First-principles data

In1 Mg1 Rh2 (space group P4/mmm), neutral Va_In, 32-atom host supercell by r2SCAN => average nearest-neighbor outward relaxation at the defect site -0.029 Å, maximum host-atom displacement Δr_max 0.068 Å
Al1 Cu1 Rh14 (space group P4/mmm), neutral Al_Rh (site 4 of 5), 32-atom host supercell by r2SCAN => average nearest-neighbor outward relaxation at the defect site -0.009 Å, maximum host-atom displacement Δr_max 0.020 Å